GaAl3P3As in #25; HSE06 hybrid DFT; calculated direct gap E_g,dir: 2.206 eV
Ta3N2S in P63/mmc; r2SCAN meta-GGA; formation energy from the elements: -0.84 eV/atom
BaLaZn2Si2 in P-3m1, +2% biaxial strain in the (0001) plane; HSE06 hybrid DFT (remark: without LO-TO splitting); highest Γ-point phonon frequency: 277 1/cm
Mg2ZnO3 (magnesium zinc oxide) in #129; HSE06 hybrid DFT; calculated energy gap: 4.11 eV
Ba2LuO3Cl in P4/nmm; MACE-MPA-0 (machine-learned potential); formation energy from the elements: -3.12 eV/atom
Sc6TeS12 in #148; HSE06 hybrid DFT; calculated energy gap: 0.28 eV
Mg2MnRuAl2 in Cmmm; HSE06 hybrid DFT; DOS within ~0.4 eV of E_F: 0.367 states/eV per atom; near-E_F spin polarization: -21.32 %; largest on-site spin moment: 3.971 μ_B
Mg2Cu6C in Fm-3m; HSE06 hybrid DFT (remark: doubtful); DOS within ~0.2 eV of E_F: 0.283 states/eV per atom
SnTe (tin telluride) in #166, +0.75% biaxial strain in the (0001) plane; r²SCAN+rVV10; a: 4.330 Å; c-axis length: 24.95 Å; ρ_calc: 6.059 g/cm^3; avg. NN distance r_NN: 2.943 Å; shortest Sn nearest-neighbour distance: 2.943 Å; distance from tin to the furthest atom in its first coordination sphere: 2.943 Å [measured: unstrained SnTe (Fm-3m): density 6.48 g/cm³]
L-SbOF; B1WC; calculated direct gap E_g,dir: 4.189 eV
AgAl3As2Te2 in #115; PET-MAD-S 1.6 (machine-learned potential); incompressibility: 55 GPa
Cs3RbH4Se4 in #1; DFT (PBEsol); ε_∞ (isotropic average): 3.199; n_∞ (orientational average): 1.789
VTiSi (vanadium titanium silicide) in #139; r2SCAN meta-GGA; calculated energy gap: 0.00 eV
Hf2BC in #38; PET-MAD-S 1.6 (machine-learned potential); volume: 12.0 Å³/atom
Mg2Zn3S4Se in #44; DD-RSH-CAM; calculated energy gap: 4.07 eV
CsRbK2Se2 (cesium rubidium potassium selenide) in #99; PET-MAD-S 1.6 (machine-learned potential); formation energy from the elements: -1.29 eV/atom